Simulation summary

formula & symmetry & system & method & average distance between the defect C atom and 2 neighboring Si atoms [angstrom] \\
\hline
alpha-quartz SiO2 & P3221 & C on O's site, charge -1, C1 symmetry & RPBE at r2SCAN's lattice & 1.759 \\